Crystal & Space group & Method & B$_R$ (300 K, PBEsol) [GPa] & expt. \\
\hline
triclinic Sn$_8$GaGe & P1 & PBEsol, Reuss's bound at 300 K & 42.7 & - \\
Ta2MoB2 & P4/mbm & PBEsol, Reuss's bound at 300 K & 289 & - \\
elpasolite-type FeLiK$_2$F$_6$ & - & PBEsol, Reuss's bound at 300 K & 41.2 & - \\
Sm3InC & Pm-3m & PBEsol, Reuss's bound at 300 K & 72 & - \\
In5PdPr & P4/mmm & PBEsol, Reuss's bound at 300 K & 66.5 & - \\
orthorhombic LiSi$_2$P$_3$ & Imm2 & PBEsol, Reuss's bound at 300 K & 65 & - \\
trigonal Rh$_2$TmP$_2$ & P$\bar{3}$m1 & PBEsol, Reuss's bound at 300 K & 152 & - \\
zinc-blende BeS & F-43m & PBEsol, Reuss's bound at 300 K & 93.5 & bulk modulus 105 GPa \\